First-principles data

InP by HSE06 with spin-orbit coupling where it matters, averaged at 300 K, over all directions => average hole effective mass (HSE06) 0.55 m_0; vs experiment: hole mass = 0.4 m_e (298 K)
wurtzite-derived BeSiN2, carriers: holes by HSE06 with spin-orbit coupling where it matters, averaged at 300 K => average hole effective mass (HSE06) 1.42 m_0
ordered In0.25Ga0.75N [Pmn2_1] by HSE06 with spin-orbit coupling where it matters, averaged at 300 K, over all directions => average hole effective mass (HSE06) 1.28 m_0
CaP [P-62m] by HSE06 with spin-orbit coupling where it matters, averaged at 300 K, over all directions => average hole effective mass (HSE06) 0.52 m_0
AgAsO3 [R-3] by HSE06 with spin-orbit coupling where it matters, averaged at 300 K, over all directions => average hole effective mass (HSE06) 1.68 m_0
AgMg2InTe4 [I-42m] by HSE06 with spin-orbit coupling where it matters, averaged at 300 K, over all directions => average hole effective mass (HSE06) 0.68 m_0
hawleyite (CdS) by HSE06 with spin-orbit coupling where it matters, averaged at 300 K => average hole effective mass (HSE06) 0.97 m_0; vs experiment: CdS (P63mc): hole mass = 0.8 m_e (300 K)
ZnSnSbAs [Cc] by HSE06 with spin-orbit coupling where it matters, averaged at 300 K, over all directions => average hole effective mass (HSE06) 0.18 m_0
Cu2InAlSeS3 [P1] by HSE06 with spin-orbit coupling where it matters, averaged at 300 K, over all directions => average hole effective mass (HSE06) 0.97 m_0
MgBeSn2P4 [I-4] by HSE06 with spin-orbit coupling where it matters, averaged at 300 K, over all directions => average hole effective mass (HSE06) 0.54 m_0
stannite-type CuZn2InSe4 by HSE06 with spin-orbit coupling where it matters, averaged at 300 K, over all directions => average hole effective mass (HSE06) 0.71 m_0
Ag2HgGeTeS3 [Cm] by HSE06 with spin-orbit coupling where it matters, averaged at 300 K, over all directions => average hole effective mass (HSE06) 0.77 m_0
stannite Cu2CdSiTe4 by HSE06 with spin-orbit coupling where it matters, averaged at 300 K, over all directions => average hole effective mass (HSE06) 0.42 m_0
CuIn3P2Te2 [P-4m2] by HSE06 with spin-orbit coupling where it matters, averaged at 300 K, over all directions => average hole effective mass (HSE06) 0.35 m_0
In2SiTe6 [C2/c] by HSE06 with spin-orbit coupling where it matters, averaged at 300 K, over all directions => average hole effective mass (HSE06) 1.56 m_0
BiInSe [Pnma] by HSE06 with spin-orbit coupling where it matters, averaged at 300 K, over all directions => average hole effective mass (HSE06) 0.28 m_0
CuAlSiSe4 [I-4] by HSE06 with spin-orbit coupling where it matters, averaged at 300 K, over all directions => average hole effective mass (HSE06) 1.34 m_0
HgZn2Te2S [Cmc2_1] by HSE06 with spin-orbit coupling where it matters, averaged at 300 K, over all directions => average hole effective mass (HSE06) 0.40 m_0
Hg3TeS2 [C2], carriers: holes by HSE06 with spin-orbit coupling where it matters, averaged at 300 K, over all directions => average hole effective mass (HSE06) 0.66 m_0
BaBiSe3 [P2_12_12_1] by HSE06 with spin-orbit coupling where it matters, averaged at 300 K, over all directions => average hole effective mass (HSE06) 0.87 m_0
stannite-type CuZn2GaS4 by HSE06 with spin-orbit coupling where it matters, averaged at 300 K, over all directions => average hole effective mass (HSE06) 0.94 m_0
luzonite-type In0.75Ga0.25As [P-43m] by HSE06 with spin-orbit coupling where it matters, averaged at 300 K, over all directions => average hole effective mass (HSE06) 0.47 m_0
Ag2MgGeO4 [Pc], carriers: holes by HSE06 with spin-orbit coupling where it matters, averaged at 300 K, over all directions => average hole effective mass (HSE06) 6.95 m_0
LaCuOSe [P4/nmm], carriers: holes by HSE06 with spin-orbit coupling where it matters, averaged at 300 K, over all directions => average hole effective mass (HSE06) 0.82 m_0; vs experiment: LaCuOSe (P4/nmm): hole mass = 1.6 m_e (film, 1.7e+21 carriers per cm³, Mg-doped, degenerate, Drude analysis with Hall data, free-carrier absorption)